1. AlMe2(OiPr) adsorbed on bare Cu(100), coverage 0.99 per nm², intact: r2SCAN+rVV10 (remark: this method missed its lab check; counts from the monomer, though the vapour can be largely dimers) binding energy to the surface (negative if bound) -1.84 eV